{"compound": "C2O", "space_group": "No. 63", "method": "r²SCAN+D4", "bulk modulus B0 [GPa]": 130}
{"compound": "LiCuIn2Te4", "space_group": "No. 82", "method": "r²SCAN+rVV10", "ρ [g/cm^3]": 5.40, "decomposition energy (negative if stable) [meV per atom]": 6, "crystal binding energy relative to isolated atoms [eV per atom]": 3.15}
{"compound": "Fe5Co3", "space_group": "Im-3m", "method": "r²SCAN", "specific surface energy of the easiest face in its most favourable termination [J/m^2]": 2.69, "WF of the most easily formed facet in its most stable termination [eV]": 4.94}
{"compound": "CuPtPSe2", "space_group": "Cmc21", "method": "HSE", "computed minimum direct band gap [eV]": 0.87, "computed energy gap including spin-orbit interaction [eV]": 0.14}